Task: estimate the DFT-PBEsol result for Co2PtNi (space group No. 65) (under uniaxial strain of -2.25% in the [001] direction, other dimensions fixed).
Answer: average nearest-neighbor distance ⟨dNN⟩ 2.523 Å, shortest Ni nearest-neighbour distance 2.523 Å and distance from nickel to the furthest atom in its first coordination sphere 2.540 Å

Task: estimate the DFT-PBEsol result for a nanosheet of VSn2S6 (under an in-plane biaxial strain of +2%).
Answer: average nearest-neighbor distance ⟨dNN⟩ 2.463 Å, thickness t measured between outermost atomic centres 2.963 Å, shortest Sn nearest-neighbour distance 2.546 Å and distance from tin to the furthest atom in its first coordination sphere 2.626 Å